- amorphous oxide of In and Ga in the atomic ratio 2:1, In atom (bonded to 6 O; 2.78 Å from the defect) at interstitial H (charge +1; as a hydroxyl; nearest metals In at 2.6 Å, In at 2.8 Å, In at 2.8 Å, Ga at 3.3 Å and In at 3.6 Å): LAK on r2SCAN geometries (remark: such values missed their lab check, which had only other elements; a learned potential made the glass; the sign means little, as η is near 1) quadrupole coupling C_Q of ¹¹⁵In -238 MHz
- amorphous In-Ga-Zn-O (In:Ga:Zn = 3:1:1), In atom (bonded to 5 O; 3.98 Å from the defect) at an O vacancy with one H 2.7 Å away (charge -1; as H on metal; the missing O was bonded to 2 In and 1 Ga; the metals nearest to the vacant site are In at 1.5 Å, Ga at 1.7 Å, In at 2.9 Å, Zn at 3.2 Å and In at 3.3 Å): LAK on r2SCAN geometries (remark: such values missed their lab check, which had only other elements; a learned potential made the glass; metals trap two of the electrons, and in HSE06 such forms are almost never as stable as charge +1; includes a lasting rearrangement of the glass) quadrupole coupling C_Q of ¹¹⁵In -236 MHz
- amorphous In-Ga-Zn oxide (In:Ga:Zn = 10:1:1), In atom (bonded to 5 O; to 6 O without the defect; 2.32 Å from the defect) at an O vacancy with one H 2.6 Å away (charge -1; as H on metal; the missing O was bonded to 3 In; the metals nearest to the vacant site are In at 1.9 Å, In at 2.2 Å, In at 2.3 Å, In at 2.9 Å and Zn at 3.2 Å): HSE06 on r2SCAN geometries (remark: such values missed their lab check, which had only other elements; a learned potential made the glass; it may ionize in a larger cell; metals trap two of the electrons, and in HSE06 such forms are almost never as stable as charge +1) quadrupole coupling C_Q of ¹¹⁵In -221 MHz
- amorphous In-Ga-Zn-O (In:Ga:Zn = 4:1:1), In atom (bonded to 4 O and 1 H; to 6 O without the defect; 2.22 Å from the defect) at an O vacancy holding two H (charge 0; as two H on metals; the missing O was bonded to 4 In; nearest metals In at 2.1 Å, In at 2.2 Å, In at 2.3 Å, In at 2.4 Å and Ga at 3.2 Å): r2SCAN (remark: such values missed their lab check, which had only other elements; a learned potential made the glass) quadrupole coupling C_Q of ¹¹⁵In -238 MHz, field-gradient asymmetry η 0.25
- amorphous In-Ga-Zn-O (In:Ga:Zn = 2:3:1), In atom (bonded to 6 O at 2.08 to 2.30 Å), quenched, defect-free, sample ID 5: r2SCAN (remark: such values missed their lab check, which had only other elements; a learned potential made the glass; the sign means little, as η is near 1) quadrupole coupling C_Q of ¹¹⁵In -257 MHz, field-gradient asymmetry η 0.90
- amorphous In-Ga-Zn-O (In:Ga:Zn = 3:2:1), In atom (with a share of the trapped electrons; neighbours O at 2.13, 2.14, 2.35, 2.37 and 2.48 Å; nearest metal In at 2.98 Å; 5.54 Å from the defect) at interstitial H (charge -1; as a hydroxyl; nearest metals Ga at 2.5 Å, Ga at 2.6 Å, Ga at 2.6 Å, In at 2.8 Å and In at 2.8 Å): r2SCAN (remark: such values missed their lab check, which had only other elements; a learned potential made the glass; it may ionize in a larger cell; metals trap two of the electrons, and in HSE06 such forms are almost never as stable as charge +1; includes a lasting rearrangement of the glass) quadrupole coupling C_Q of ¹¹⁵In 206 MHz, field-gradient asymmetry η 0.30
- amorphous oxide of In and Zn in the atomic ratio 5:1, In atom (bonded to 6 O; 3.82 Å from the defect) at interstitial H (charge -1; as H on metal; nearest metals In at 1.8 Å, Zn at 1.9 Å, In at 2.8 Å, Zn at 2.9 Å and In at 2.9 Å): LAK on r2SCAN geometries (remark: such values missed their lab check, which had only other elements; a learned potential made the glass; usually not the lowest form at this charge; the sign means little, as η is near 1) quadrupole coupling C_Q of ¹¹⁵In 157 MHz
- amorphous oxide of In and Zn in the atomic ratio 2:1, In atom (bonded to 5 O; 3.22 Å from the defect) at an O vacancy with one H 2.8 Å away (charge -1; as H on metal; the missing O was bonded to 3 In; the metals nearest to the vacant site are In at 1.4 Å, Zn at 2.0 Å, Zn at 2.4 Å, In at 2.5 Å and Zn at 3.2 Å): r2SCAN (remark: such values missed their lab check, which had only other elements; a learned potential made the glass; the structure isn't a minimum in HSE06; it may ionize in a larger cell; metals trap two of the electrons, and in HSE06 such forms are almost never as stable as charge +1) quadrupole coupling C_Q of ¹¹⁵In -157 MHz, field-gradient asymmetry η 0.29
- amorphous oxide of In and Ga in the atomic ratio 1:2, In atom (bonded to 6 O; 3.19 Å from the defect) at an O vacancy holding one H (charge +1; as H on metal; the missing O was bonded to 1 In and 2 Ga; nearest metals Ga at 1.9 Å, In at 2.3 Å, Ga at 2.5 Å, Ga at 2.8 Å and Ga at 3.5 Å): r2SCAN (remark: such values missed their lab check, which had only other elements; a learned potential made the glass) quadrupole coupling C_Q of ¹¹⁵In -226 MHz, field-gradient asymmetry η 0.52